Calculated properties

| compound | system | functional | remark | Ga 2p BE shift vs. mean Ga BE of the defect-free film [eV] |
|---|---|---|---|---|
| amorphous InGaZnO4 of low density (5.53 g/cm³) | Ga atom (neighbours O at 1.84, 1.84 and 1.86 Å; H at 1.63 Å; nearest metal In at 3.04 Å; 1.63 Å from the defect) at an O vacancy holding two H (charge 0; as two H on metals; the missing O was bonded to 2 In, 1 Ga and 1 Zn; nearest metals Ga at 1.7 Å, Zn at 2.1 Å, In at 2.5 Å, In at 2.8 Å and Ga at 2.9 Å) | r2SCAN ΔSCF | not checked against measurements; a learned potential made the glass | 0.45 |